Computed values

[r²SCAN+D3(BJ)] monoclinic InSe (space group C2/m), sheet, 1 layer: avg. NN distance r_NN = 2.651 Å, thickness between the outermost atoms = 3.378 Å, lattice constant a = 4.037 Å, lattice parameter b = 11.08 Å
[MACE-MPA-0 (machine-learned potential)] Mg2SnGeO6 (space group R3), germanium-site gallium, substitution level 1/4: ΔE_sub = 0.75 eV
[PBEsol] PdCrSb2, (10-10) film, about 7 Å thick, with Si for the outermost Sb: WF = 4.50 eV
[MACE-MPA-0+D3(BJ) (machine-learned potential)] Li2TaNbO6 (space group R-3): incompressibility = 147 GPa
[MACE-MPA-0 (machine-learned potential)] MgZn3O4 (space group P3m1), oxygen-site nitrogen (site 4 of 4), substitution level 1/16: ΔE_sub = 3.95 eV
[MACE-MPA-0 (machine-learned potential)] Zr2NiP (space group P2_1/m), (010) surface plane, 5.5 Å thick film: specific surface energy = 1.87 J/m^2
[PET-OMAD-S+D3(BJ) (machine-learned potential)] Sn4S5Se3 (space group Pm): incompressibility = 42 GPa
[HSE06] Sc2InGaO6 (space group P-3m1): computed E_g^dir = 3.759 eV
[HSEsol] ScYSi2O7 (space group C2), neutral vacant silicon site, 33-atom host supercell: computed max. energy gap near E_F = 3.203 eV, computed gap between the highest occupied and lowest unoccupied levels = 1.832 eV, net magnetic moment of the simulation cell (spin only) = 4 μB, maximum site-projected spin moment = 0.993 μB
[PBEsol] YB6 (space group Pm-3m), neutral C interstitial, 28-atom cell, B-rich: formation energy E_f = 3.43 eV
[PBEsol] Sn2GeSi (space group Cm): lattice constant a = 5.986 Å, lattice parameter b = 5.507 Å, lattice parameter c = 6.028 Å, crystal density = 6.414 g/cc, avg. NN distance r_NN = 2.637 Å, conventional-cell β = 118.2 degrees
[PET-OMat-S (machine-learned potential)] ZrTiN2 (space group P4/mmm), (110) surface plane, 4.4 Å thick film: specific surface energy = 1.13 J/m^2